Calculated properties

Formula  Space group  experiment  Theory  Result
MgMnScS4  C2/c  -  r2SCAN meta-GGA  pressure derivative of the band gap -30.4 meV/GPa; calculated dE_g/d ln V 2.18 eV; calculated direct-gap volume deformation potential aV 2.00 eV; d ln μ/d ln V of the magnetic moment μ 0.35; bulk modulus B 71.9 GPa
Ca6Si2O  P21/c, #14  -  r2SCAN meta-GGA  pressure derivative of the band gap -12.4 meV/GPa; calculated dE_g/d ln V 0.43 eV; bulk modulus B 34.4 GPa
B1 potassium fluoride  -  bulk modulus 30.5 GPa (rocksalt, 293 K)  r2SCAN meta-GGA  pressure derivative of the band gap 154 meV/GPa; calculated dE_g/d ln V -5.44 eV; calculated direct-gap volume deformation potential aV -5.44 eV; bulk modulus B 35.4 GPa
argyrodite-type Ag8TiS6  -  -  r2SCAN meta-GGA  pressure derivative of the band gap -13.9 meV/GPa; calculated dE_g/d ln V 0.71 eV; calculated direct-gap volume deformation potential aV 1.12 eV; bulk modulus B 51.4 GPa